First-principles data

compound & theory & remark & ion-clamped dielectric constant & static permittivity εs \\
\hline
a-Al30.5La7.1Si2O60.4 & r²SCAN+rVV10 & a learned potential made the glass & 3.02 & 10.6 \\
a-Hf24.9Sr6.8Zr3.9O64.4 & r²SCAN+rVV10 & a learned potential made the glass & 4.04 & 17.8 \\
a-Zn33.3Hf11.1O55.6 & r²SCAN+rVV10 & a learned potential made the glass & 4.16 & 16.3 \\
amorphous Zr62Ti38 oxide & r²SCAN+rVV10 & a learned potential made the glass & 5.11 & 26.1 \\